compound  system  theory  remark  segregation energy at the most stable site, relative to the most stable site in bulk Ir (negative = bound) [eV]
Al at the Σ3(112)[11̄0] symmetric tilt GB in fcc Ir  segregant areal density 1.38 nm^-2  PBEsol  the same calculation in r2SCAN missed its lab check  -0.10